Simulation summary

At the r2SCAN-D4//ωB97X-D3(BJ) level, the gas-phase dissociative electron attachment e⁻ + ZrCl(OMe) → Zr(OMe)⁻ + Cl (remark: not checked against measurements; a ground state's spin is unsure) shows a reaction threshold energy from thermochemistry at 0 K of 4.87 eV. According to ωB97X-D3(BJ), the gas-phase ligand-exchange reaction WCl₆ + AlI₃ → WCl₅I + AlClI₂ has a change in entropy from reactants to products at 298 K and 1 bar of 26.7 J/(mol K) and a ΔZPVE from reactants to products of -0.6 kJ mol⁻¹. At the DFT (r2SCAN) level, the complex formed by a hydrogen interstitial and a gallium atom occupying a tin lattice site in rutile O₂Sn (charge 0, atom: O with 1 Ga at 2.02 Å and 2 Sn at 2.05 to 2.06 Å, 2.0 Å from the defect) shows an O Bader charge q (ground state) of -1.29 e and a Δq_Bader(O) relative to the pristine bulk of 0.00 e. At the ωB97M-V/SMD//B3LYP-D4 level, the aqueous cleavage of the Si-N bond of Si(OSiH3)(NH2)2-NHSiH3 (a cluster model of silicon oxynitride) by HF with H3O⁺ (3 further explicit waters, etchant at 1 mol/L, its parts already together, associative path) (remark: this method missed its lab check) shows an electronic energy of the reactant complex relative to the isolated reactants of -94.8 kJ mol⁻¹, an E_elec rel. to isolated reactants (TS1, Si-F formation/H transfer) of -84.8 kJ mol⁻¹, an electronic energy of the first intermediate (adduct) relative to the separated reactants of -132.6 kJ mol⁻¹, an electronic energy change from the isolated reactants to transition state 2 (2 transfers of hydrogen) of -133.4 kJ mol⁻¹, a relative electronic energy of the second intermediate (adduct, separated reactants set to zero) of -181.5 kJ mol⁻¹ and an electronic energy of transition state 3, where the silicon–oxygen bond forms, relative to infinitely separated reactants of -154.5 kJ mol⁻¹.